Simulation summary

Formula & Space group & System & Functional & Result \\
\hline
hexagonal AgAu3Cu3In & P-6m2 & P = 9 GPa & r2SCAN & average DOS within approximately ±0.2 eV of the Fermi level 0.212 states/eV per atom \\
monoclinic AlFeSi & C2/m & - & PBEsol & average DOS within approximately ±0.2 eV of the Fermi level 0.751 states/eV per atom \\
BaNi2Ga & P63/mmc & - & PBEsol & average DOS within approximately ±0.2 eV of the Fermi level 0.573 states/eV per atom; Hill-averaged shear modulus GH 26.13 GPa; VRH-averaged elastic modulus E 69.65 GPa; elastic stiffness constant C11 155.2 GPa; elastic stiffness constant C12 70.28 GPa; elastic stiffness constant C13 25.39 GPa \\
monoclinic CaNi2Sb2 & C2/m & - & HSE06 & average DOS within approximately ±0.2 eV of the Fermi level 0.350 states/eV per atom \\
tetragonal niobium dioxide (NbO2) & I4_1/amd & +3% (001) biaxial strain & AM05 & average DOS within approximately ±0.2 eV of the Fermi level 0.329 states/eV per atom \\
tetragonal MoRh & P4/mmm & -2.4% (001) biaxial strain & HSE06 & average DOS within approximately ±0.2 eV of the Fermi level 0.416 states/eV per atom; average electron speed at the Fermi level 8.897 10⁵ m/s \\
Ir2Ni & P-3m1 & - & r2SCAN+SOC & average DOS within approximately ±0.2 eV of the Fermi level 1.223 states/eV per atom \\
hexagonal Co3Ni & P-6m2 & +1% (0001) biaxial strain & PBEsol & average DOS within approximately ±0.2 eV of the Fermi level 0.974 states/eV per atom; average electron speed at the Fermi level 3.016 10⁵ m/s; spin polarization P close to the Fermi level -67.36 %; highest spin magnetic moment among all atomic sites 1.695 μ_B \\